Simulation summary

| compound | symmetry | system | theory | remark | calculated energy gap [eV] | experimental value |
|---|---|---|---|---|---|---|
| orthorhombic manganous oxide | Cmc2$_1$ | ε$_{biax}$ = -1% in the (001) plane | DFT-PBEsol | doubtful: it relaxed to a cell whose proportions differ from the given one's by over 8% | 0.07 | unstrained MnO (Fm-3m): band gap = 3.7 eV |
| Ti2MoAl2 | C2/m | - | AM05 | - | 0.00 | - |
| trigonal Al$_2$B$_2$P$_3$As | P3m1 | - | DFT-HSE06 | - | 0.68 | - |
| Mg3ZnSTe3 | R3m | - | B1WC | - | 2.28 | - |